DFT results

r2SCAN+D4 gives ordered GaAs₀.₂₅Sb₀.₇₅ (R3m) a density of states within about 0.4 eV of the Fermi level of 0.027 states/eV per atom.
DFT (LDA) predicts that AgAl₅ (P2/m) has a density of states within about 0.4 eV of the Fermi level of 0.358 states/eV per atom.
DFT-PBEsol predicts that a substitutional C impurity at the N site (next to 1 Cr and 5 Ti) in CrN₄Ti₃ (P4/mmm) (1 out of 16) has a density of states within about 0.4 eV of the Fermi level of 0.425 states/eV per atom, a net spin moment of the cell of 0.051 μB and a largest spin moment on one atom of 2.167 μB.
DFT-PBEsol predicts that BFeNb (P31m) has a density of states within about 0.4 eV of the Fermi level of 0.623 states/eV per atom, a spin polarisation near the Fermi level of 1.53 % and a largest spin moment on one atom of 0.055 μB.